Calculated properties

We ran ωB97X-D3(BJ) on the gas-phase ligand exchange InF3 + SiCl4 → InClF2 + SiCl3F and found that its In–Cl internuclear separation for the new bond in the first-listed product is 2.27 angstrom, its BO_Mayer(In–Cl) of the new bond in product 1 is 1.09, its q_In (Hirshfeld, product 1) is 0.87 e, its length of the newly formed Si–F bond in the second product is 1.58 angstrom, its MBO(Si–F) for the new bond in the second product is 1.18 and its q(Si) (Hirshfeld, second product) is 0.42 e.